With vdW-DF2, we obtain for a Pb atom occupying a Si lattice site (site 1 of 2) in C$_4$MoSiTi$_2$ in #156 (1-in-6 replacement) (remark: doubtful: it includes the strain energy of another functional's geometry) a substitution energy of 2.1 eV.

Calculations on Ni$_4$Pd in #87 with PBEsol+DMFT yield a largest lasting moment of a d shell in the paramagnet of 0.415 μB, a largest instantaneous moment of a d shell of 1.043 μB and a mass enhancement of the quasiparticles of 2.561.

With DFT-r2SCAN, we obtain for a neutral vacancy on the Sb sublattice in Bi$_2$SbSr$_4$ in #122 (28-atom cell, chemical potentials of the pure elements) a formation energy of 0.8 eV.

With DFT-HSE06, we obtain for the CoGe (100) surface in #62 (5.4 Å thick film) a spin polarisation near the Fermi level of 5.51 % and a largest spin moment on one atom of 1.865 μB.

With DFT-r2SCAN, we obtain for a neutral vacancy on the Sr sublattice (20-fold site) in Ag$_2$Ga$_7$Sr$_3$ in #12 (36-atom supercell) a density of states within about 0.4 eV of the Fermi level of 0.354 states/eV per atom.

With DFT-HSE06, we obtain for FeNTi$_3$ in #63 a density of states within about 0.2 eV of the Fermi level of 0.307 states/eV per atom.

With vdW-DF3-opt2, we obtain for a (100) slab of MgSbZr (film thickness ~11 Å, plane indexed on the ordered lattice, Zn replacing the outermost Mg atoms) a density of states within about 0.2 eV of the Fermi level of 0.440 states/eV per atom.

With TASK, we obtain for hexagonal close-packed Ti a density of states within about 0.2 eV of the Fermi level of 0.788 states/eV per atom and a mean Fermi velocity of 3.546 10⁵ m/s.

With DFT-r2SCAN, we obtain for a (010) slab of C$_6$Hf$_5$Sc (approximately 10 Å thick, {110} in cubic notation, with tantalum replacing the outermost hafnium) a work function of 4.5 eV.

Calculations on the Al$_4$Ir$_3$Pt (110) surface in #123 (10.3 Å thick film) with r2SCAN+SOC yield a work function of 5.0 eV.

With DFT-HSE06, we obtain for Co$_8$Ni$_4$PdPt$_3$ in #156 a density of states within about 0.4 eV of the Fermi level of 0.352 states/eV per atom, a spin polarisation near the Fermi level of -15.72 %, a largest spin moment on one atom of 2.215 μB and an energy of mixing from NiCo2Pd and NiCo2Pt in the P3m1 structure of -26.42 meV/atom.

With OFR2, we obtain for Al$_6$AsSb$_5$ in #189 a density of states within about 0.4 eV of the Fermi level of 0.357 states/eV per atom and an energy of mixing from AlAs and AlSb in the P63/mmc structure of 10.13 meV/atom.